Computed values

The reaction Ru(C6H6)(chd) → Ru(chd)* + C6H6* (Ru(C6H6)(chd) = (benzene)(1,3-cyclohexadiene)ruthenium) at a full inhibitor layer of butanethiol (bound by BuSH → C4H9S* + ½ H2; 5.7 per nm²) on bare Ru(0001) surface (1.57 nm² cell, gas at 10 Pa) was studied in transition-state theory on r2SCAN+rVV10 (remark: not checked against measurements; a surface atom is drawn up, over an unknown barrier; from a constrained structure, not a true saddle; the top may be a constrained point on the way into the layer; with estimated vibrations), where its log₁₀ of the Arrhenius prefactor for the surface reaction starting from the adsorbed state, in s⁻¹, at 250 °C equals 12.9 and its log10 of the first-order rate constant for reaction of the adsorbed species, in s⁻¹, at 250 °C equals -56.1.